{"formula": "copper", "sg": "Fm3̄m, cubic", "case": "pair of substitutional Zr and S atoms on the Cu sublattice, 108-site cell, d_pair = 4.57 Å, site-to-site distance 4.37 Å, 2 host neighbors in common", "xc": "r2SCAN meta-GGA", "remark": "this method missed its lab check on indium's pairs in Cu and Ag", "binding energy (positive for attraction) [eV]": 0.038}
{"formula": "molybdenum", "sg": "Im3̄m, cubic", "case": "N_i–S_Mo defect pair, supercell of 108 sites, d_pair = 3.66 Å, no host neighbors in common, CN(N–Mo) = 4", "xc": "r2SCAN meta-GGA", "remark": "not checked against measurements; the interaction reaches far, so further shells and periodic images may matter", "binding energy (positive for attraction) [eV]": 0.277}
{"formula": "aluminium", "sg": "Fm3̄m, cubic", "case": "pair of substitutional silicon (replacing aluminum) and interstitial hydrogen atoms, 108 atoms in the defect-free supercell", "xc": "PBEsol on rescaled r2SCAN geometries", "remark": "not checked against measurements", "Eb of the most stable configuration found (Eb > 0 for attraction) [eV]": 0.006}
{"formula": "nickel monosilicide", "sg": "Pnma, orthorhombic", "case": "Pt-O complex (substitutional Pt and off-center substitutional O on two Ni sites), MnP structure type, 96-site cell, separated by 2.84 Å (2.65 Å between the unrelaxed lattice sites), 1 common host neighbour(s), O with 3 Si neighbours", "xc": "PBEsol on rescaled r2SCAN geometries", "remark": "not checked against measurements; may include binding to the vacancy beside O; the interaction reaches far, so further shells and periodic images may matter", "binding energy (positive for attraction) [eV]": 0.078}
{"formula": "Ru", "sg": "P63/mmc", "case": "H-O pair (interstitial H and interstitial O), 96-site supercell, 4.86 Å apart, sharing no host neighbours, H beside 6 Ru, O beside 4 Ru", "xc": "PBEsol on rescaled r2SCAN geometries", "remark": "not checked against measurements", "binding energy (positive for attraction) [eV]": -0.010}